| crystal | symmetry | theory | remark | result | experiment |
|---|---|---|---|---|---|
| Ni7GaAs2 | I4/mmm | r²SCAN | - | a-axis length 3.633 angstrom; lattice parameter c 18.67 angstrom; density 8.494 g/cm³; average nearest-neighbor distance ⟨dNN⟩ 2.366 angstrom; shortest center-to-vertex distance in the Ga coordination polyhedron 2.499 angstrom; d_max from Ga to its first coordination shell 2.569 angstrom | - |
| PbGeAs2O8 | C2/m, no. 12 | GGA-PBEsol | - | compression modulus 70 GPa | - |
| Sr3Ca3Zn2 | Pmm2, no. 25 | r²SCAN | - | average volume per atom 38 Å³ per atom | - |
| Ag2CaGeS2Se2 | Fmm2, no. 42 | HSE | - | formation energy per atom -0.8 eV per atom | - |
| TiCo4Ge6 | I-42m, no. 121 | r²SCAN | doubtful: the average over energy may be far from the value at the Fermi level itself, and can even change the other way | mean density of states in a window of roughly ±0.4 eV centred on EF 0.529 states/eV per atom | - |
| NaCl-type LaS | - | AM05 | - | compression modulus 88 GPa | bulk modulus 83 GPa (fcc) |
| Cu2CoHfSe4 | I-42m | vdW-DF-cx | - | magnetization M 0.4 Bohr magnetons per atom | - |
| Sb10Te3 | R-3m, no. 166 | r2SCAN+D3(BJ) | - | mean density of states in a window of roughly ±0.4 eV centred on EF 0.182 states/eV per atom | - |